formula & space group & functional & result \\
\hline
rhombohedral MgSc$_{2}$HfS$_{6}$ & R3 & DFT-r2SCAN & ab-plane hole mass 1.1 mₑ; hole effective mass along [001] 0.48 mₑ \\
double perovskite LiLa$_{2}$MoO$_{6}$ & - & r²SCAN+U & average electron effective mass 2.90 mₑ \\
RhSe2 & Pnma & DFT-r2SCAN & stiffness coefficient c$_{11}$ 158 GPa; stiffness coefficient c$_{12}$ 83.4 GPa; stiffness coefficient c$_{13}$ 58.7 GPa; stiffness coefficient c$_{22}$ 184 GPa; stiffness coefficient c$_{23}$ 52.8 GPa; stiffness coefficient c$_{33}$ 187 GPa \\
Ba5Al2Se8 & Cmce & r²SCAN+rVV10 shifted to the HSE06 gap & index of refraction along a at a wavelength of 589 nm 2.45; refractive index n$_{b}$ at 589 nm 2.42; refractive index for 589 nm light polarised parallel to the c-axis 2.44 \\